TiMo5 [P2/m] by PET-OMat-S (machine-learned potential) -> average volume per atom 16 Å3/atom
3R-NbSe2, nanosheet, 4 monolayers by r2SCAN -> density of electronic states g(E) within roughly 0.2 eV on either side of the Fermi level 0.843 states/eV per atom
monoclinic Ge2BiSbTe5 [Cm, monoclinic], (010) face, 6.1 Å thick film by PBEsol -> IP 4.5 eV
triclinic ordered Si0.625Ge0.375 [P1, triclinic] by revTPSS (remark: doubtful: it includes the strain energy of another functional's geometry) -> E_f 0.1 eV atom⁻¹
NbCo2Al [P4/mmm] by PBEsol -> lattice parameter a 2.766 Å, c-axis lattice parameter 6.495 Å
triclinic RuP4, (001) face, 18.6 Å thick film by HSE06@PBE -> E_vac − E_CBM 4.4 eV
tetragonal ordered InSb0.5P0.5 [P-4m2, tetragonal] by PBE0 (remark: doubtful: the result may owe much to the strain of another method's geometry) -> calculated band gap E_g 0.0 eV
PbO-type FeTe, nanosheet, 2 monolayers by PBE -> net spin moment 1.0 μB/atom
rhombohedral AlBiScLaO6 [R3, rhombohedral] by SevenNet-0 (machine-learned potential) (remark: doubtful: the cell and its end members may not have kept one structure) -> mixing enthalpy with respect to R3 Sc2BiAlO6 and R3 La2BiAlO6 48.61 meV atom⁻¹
GeSi9C4 [Cm], neutral Si interstitial, 42-atom cell by LDA -> density of electronic states g(E) within roughly 0.4 eV on either side of the Fermi level 0.131 states/eV per atom
monoclinic Bi4YLaLi6 [P2/m, monoclinic], neutral Li self-interstitial, pure-element reservoirs, 24-atom supercell by LDA (remark: doubtful: it includes the strain energy of another functional's geometry) -> formation energy E_f 0.4 eV
hexagonal W2TiCN2 [P-6m2, hexagonal] by PBEsol -> lattice parameter a 2.866 Å, c-axis lattice parameter 8.368 Å
trigonal ordered CdS0.5Se0.5 [P3m1, trigonal], (11-20) face, 6.3 Å thick film by PBEsol -> specific surface energy 0.4 J/m2
tetragonal SrN2 [I4/mmm, tetragonal], neutral Sr vacancy defect, nitrogen-rich, 24 atoms/cell by PBEsol (remark: doubtful: it includes the strain energy of another functional's geometry) -> formation energy E_f 0.9 eV
orthorhombic ordered Hf0.75Zr0.25O2 [Amm2, orthorhombic] by PBEsol -> calculated largest eigenvalue gap in the neighborhood of the Fermi level 4.366 eV, calculated highest occupied to lowest unoccupied eigenvalue gap 4.366 eV
monoclinic Sn2TiSSe5 [Cm, monoclinic], nanosheet, 2 monolayers by PBE+D3(BJ) -> density of electronic states g(E) within roughly 0.2 eV on either side of the Fermi level 0.236 states/eV per atom